Simulation summary

According to r²SCAN, Cu2RuO4 (Imm2, no. 44) has a magnetic moment of 0.13 μB per atom. According to r2SCAN+rVV10, Zn2TiTe4 (P-3m1, no. 164) has a formation energy of -0.51 eV per atom. At the r2SCAN+rVV10 level, In2S3 (Cc, no. 9) (treated as non-magnetic) shows a density of 4.17 g/cm³ and a cohesive energy of 3.61 eV/atom. In experiments on In2S3 (I41/amd), the cohesive energy is 3.45 eV per atom (heats of formation). In experiments on In2S3 (β, I41/amd), the density is 4.613 g/cm³ (single crystal). According to r²SCAN, CaTa2Ni4 (I4/mmm, no. 139) has a formation energy of -0.20 eV per atom. According to r²SCAN, PrCoGa2 (Cmmm, no. 65) has a shear modulus of 47 GPa and a Young's modulus of 120 GPa. According to r2SCAN+rVV10, KNa2AcBi2Se6 (C2/m) has a bulk modulus of 37 GPa. At the r²SCAN level, MoSi (Pm-3m, no. 221) shows a formation energy of -0.04 eV per atom. According to r2SCAN+rVV10, ZnGa2Se4 (P21/m, no. 11) has a formation energy of -0.68 eV per atom. At the r2SCAN+U level, Li2FeF4 (C2, no. 5) shows a volume of 11.8 Å³ per atom. At the GGA-PBEsol level, Sr2CoN (I4/mcm, no. 140) shows a bulk modulus of 59 GPa. According to r²SCAN, Hf2ZrNi9 (P63/mmc) has a formation energy of -0.47 eV per atom. At the AMSET (on r2SCAN's bands) level, Bi2Mg9Te6 (C2, no. 5) (light: 520, lifetime: 1, gap: HSE06, bands: semilocal) shows a mobility of electrons in the cell of 200.0 cm²/(V s) and a mobility of holes in the cell of 23.6 cm²/(V s). According to r²SCAN, Zr6MnSb2 (P-62m) has a shear modulus of 57 GPa and a Young's modulus of 146 GPa. According to r²SCAN, Pt9Si (P-62m, no. 189) has a density of 18.49 g/cm³, an energy above competing phases of 105 meV/atom, a cohesive energy of 5.72 eV/atom and a states at Fermi level of 0.99 per eV per atom. At the r2SCAN+U level, LaMo2O6 (P21, no. 4) shows a net moment per magnetic atom with spins free to turn of 0.00 μB. At the r²SCAN level, HfMnAs (Pnma, no. 62) shows a shear modulus of 76 GPa and a Young's modulus of 192 GPa.